Calculated properties

Formula; Space group; Theory; Remark; Alloy formation enthalpy from the Pnma parent compounds SrZrSe₃ and PbZrSe₃ [meV/atom]
SrPb₃Zr₄Se₁₂; Pm; DFT (r2SCAN); doubtful: the cell and its end members may not have kept one structure; 13.49